Simulation summary

Ga2 S1 Se1 in P-6m2 by DFT (LDA) => atomic volume 22.5 A^3/atom
Bi1 O6 Pb2 Ta1 in Pmm2 by rev-vdW-DF2 => atomic volume 17.0 A^3/atom
ScAg2NiF7 in Imma by PBE+U => atomic volume 14.5 A^3/atom
C8 Hf5 Nb3 in P4/mmm, P4/mmm ordering, 17% unlike pairs by DFT-PBEsol => atomic volume 11.8 A^3/atom
Mg1 S2 Zn1 in P-4m2 by MACE-MPA-0 (machine-learned potential) => atomic volume 21.7 A^3/atom
ZrNbN2 in Imma, +0.5% uniaxial strain along [100] by PET-OMat-S (machine-learned potential) => atomic volume 11.6 A^3/atom
Hf1 Mo1 N2 in Imm2, under uniaxial strain of -0.5% in the [100] direction by PET-OMat-S (machine-learned potential) => atomic volume 11.0 A^3/atom
C4 Ge1 Pb5 in R3m by DFT (LDA) => atomic volume 19.2 A^3/atom